First-principles data

We ran HSE06 hybrid DFT on Bi2SbS2 [C2/m, #12] (+4.5% biaxial strain in the (001) plane) and found that its longest Sb bond length in the first coordination shell is 3.915 Å and its εzz (z normal to the (001) plane) is -3.397 %.
We ran PET-MAD-S 1.6 (machine-learned potential) on Nb5Sn [Cmmm, #65] and found that its bulk modulus B0 is 144 GPa.
When In2Ga2Te3Se3 [Cm] is calculated with PBE0, the theoretical lowest direct bandgap is 1.680 eV.
When AgCu4NiIn2 [Pm, #6] is calculated with DFT (PBEsol), the theoretical electronic band gap is 0.0 eV.